DFT results

formula & symmetry & case & method & lattice constant a [Å] & lattice constant c [Å] & density [g/cm³] & mean distance to the nearest neighbour [Å] & shortest distance from Co to its first shell of neighbours [Å] & longest distance from Co to its first shell of neighbours [Å] \\
\hline
Co-Cu compound Co$_3$Cu$_4$ & R$\bar{3}$m & under biaxial strain of +2% in the (0001) plane & DFT-PBEsol & 2.517 & 43.00 & 9.104 & 2.506 & 2.504 & 2.517 \\